| compound | case | theory | remark | result |
|---|---|---|---|---|
| gas-phase reaction Ga(CH₃)I₂ + HI → GaI₃ + CH₄ | - | transition-state theory with Eckart tunneling on ωB97M-V//ωB97X-D3(BJ) | this method missed its lab check on rates | log10 of the reaction probability per collision (100 °C, high-pressure limit) -12.6; log10 of the reaction probability per collision (200 °C, high-pressure limit) -10.9; log10 of the reaction probability per collision (300 °C, high-pressure limit) -9.8; log10 of the reaction probability per collision (400 °C, high-pressure limit) -9.0 |
| hydroxylated m-HfO₂(001) (7.6 μ-OH per nm²) | band of the Hf-Cl stretch of Cl bonded to Hf (the higher in wavenumber of 2 such; one mode per cell) at the reacting site before the step O-H* + O-HfCl3* → (O)2HfCl2* + HCl (earlier: HfCl4 binds at O-H and loses Cl as HCl; one surface proton had also moved), 1.1 nm² cell | r2SCAN+rVV10 | such values missed their lab check in r2SCAN+rVV10 | harmonic wavenumber 345 cm-1; harmonic wavenumber with D in place of H 345 cm-1 |
| hydroxylated α-cristobalite SiO₂(101) (single silanols, 4.9 OH/nm²) | C atom (in a molecule with no bond to the surface; bonded to 3 H and C; one of 6 alike) of intact adsorbed Mo(NtBu)2(NMe2)2, coverage 0.61 per nm² | r2SCAN ΔSCF on r2SCAN+rVV10 geometries | its lab check passed, but had no case like this | core-level C 1s binding energy (from the vacuum level of the adsorbate-free surface, calibrated to one measured line) 290.47 eV |
| amorphous InGaZnO4 of low density (5.53 g/cm³) | Ga atom (bonded to 5 O; 2.89 Å from the defect) at interstitial H (charge +1; as a hydroxyl; nearest metals In at 2.5 Å, In at 2.6 Å, Ga at 2.9 Å, In at 3.2 Å and In at 3.5 Å) | LAK on r2SCAN geometries | such values missed their lab check; a learned potential made the glass | quadrupole coupling C_Q of ⁷¹Ga 5.6 MHz |
| Ga-Zn-O in the amorphous phase (Ga:Zn at. ratio 5:1) | Ga atom (bonded to 4 O at 1.82 to 1.91 Å) (the lower in coupling of 2 such), defect-free, quenched sample 3 | LAK on r2SCAN geometries | such values missed their lab check; a learned potential made the glass | quadrupole coupling C_Q of ⁷¹Ga 17.5 MHz |
| GaAs(110) with one OH on each surface Ga atom and one H on each surface As atom | Cl atom (in Cl3Ti; bonded to Ti; accepting an H bond from O; one of 3 alike) of the adsorbed product of the step O-H* + TiCl4 → O-TiCl3* + HCl, coverage 0.74 per nm² | PBEsol ΔSCF on r2SCAN+rVV10 geometries | not checked against measurements; the surface is metastable, as it has a lower form; the product may have lower forms | core-level Cl 2p3/2 binding-energy shift (relative to Cl bonded to Ti in gaseous TiCl4) -1.86 eV |
| bare Cu(111) | band of the C-H stretch of CH bonded to two C and Cu (one mode per cell) at the reacting site after the step aniline → NHPh* + H* (aniline dissociates at a bond to H), 0.9 nm² cell | rev-vdW-DF2 | not checked against measurements; the product may have lower forms | infrared intensity (per cell, field normal to the surface) 0.5 km/mol |
| CH₃OH* dissociation into CH₃* and OH* on the Co/Si-terminated CoSi₂(110) surface | - | harmonic transition-state theory on r2SCAN+rVV10//rev-vdW-DF2 | the same calculation in rev-vdW-DF2 missed its lab check on barriers | log10 of the forward rate constant in s⁻¹ (200 °C) 3.6; log10 of the forward rate constant in s⁻¹ (300 °C) 5.5; log10 of the forward rate constant in s⁻¹ (400 °C) 6.8; log10 of the backward rate constant in s⁻¹ (300 °C, per site at unit coverages) -7.9; log10 of the reaction probability per collision from the gas (300 °C) -4.3 |
| nitrogen vacancy near the interface of silicon (001) with Si₃N₄ | 0.5 Å into the Si from interface 2, total charge +1, reaction: among the atoms of the N vacancy + H2, a step that breaks Si-Si and H-H and forms Si-H, Si-H and Si-H | r2SCAN + transition-state theory with a kT/h prefactor | one path at one site in one model; a more direct path may be much lower; not checked against measurements | log10 of the zero-point-corrected forward rate per second (at 125 °C) 8.7; log10 of the zero-point-corrected forward rate per second (at 400 °C) 10.7; log10 of the zero-point-corrected reverse rate per second (at 125 °C) -5.2; log10 of the zero-point-corrected reverse rate per second (at 400 °C) 2.4 |
| hydroxylated In₂O₃(111) (bixbyite) carrying 3.4 bridging OH groups per nm² | etch step *In + *OH + HF(g) → *In-F + H2O(g) (HF turning OH into H2O), 1.78 nm² cell | rev-vdW-DF2//r2SCAN+rVV10 | not checked against measurements; a higher saddle may lie on the way; includes a rearrangement after desorption; no saddle was found; the barrier from the intact adsorbed state is unknown | overall barrier (largest rise from any state to a later one, desorption included) 0.77 eV |
| uncoated GaN(101̄0) substrate | ordered monolayer of the thiol C11H24OS (R-SH → RS* + H*, R = 11-hydroxyundecyl, H* on a surface anion), 3.04 molecules per nm², 1 per cell | optB88-vdW on rev-vdW-DF2 geometries | this kind of calculation missed its lab check; such changes were mostly too negative | change in work function on coating (the step in the vacuum level, with no band bending) -0.55 eV |
| H-terminated Si(100)-(2×1) with one H per dimer atom | reaction Si-H* + TaCl5 → Si-Cl* + TaHCl4 (ligand's swap with surface hydrogen), 1.18 nm² cell | RPBE//r2SCAN+rVV10 | not checked against measurements | adsorption energy before reaction (negative if bound) 0.40 eV; reaction energy (from the separated reactants to the separated products) 0.36 eV; reaction energy (from the separated reactants to the adsorbed products, before desorption) 0.96 eV; desorption energy of the gaseous product -0.60 eV |